First-principles data

[DFT-PBE] hexagonal Hf4AlN3 (space group P6_3/mmc), neutral Hf vacancy (V_Hf) (6-fold site), 48-atom cell: avg. 1NN radial relaxation around the defect (+ outward, − inward) = 0.089 Å, maximum host-atom displacement = 0.098 Å
[DFT-PBEsol] InAl3O6 (space group R3), neutral Al vacancy (site 2 of 3), 40-atom cell: avg. 1NN radial relaxation around the defect (+ outward, − inward) = 0.175 Å, maximum host-atom displacement = 0.200 Å
[DFT-PBE] rhombohedral ordered Sn0.2Si0.8C (space group R3m), neutral C vacancy (V_C) (site 5 of 5), 30-atom cell: avg. 1NN radial relaxation around the defect (+ outward, − inward) = -0.026 Å, maximum host-atom displacement = 0.200 Å
[PBE+D3(BJ)] Ga4Se3S (space group P3m1), neutral Ga-on-Se antisite (site 1 of 6), 48-atom cell: avg. 1NN radial relaxation around the defect (+ outward, − inward) = 0.109 Å, maximum host-atom displacement = 0.164 Å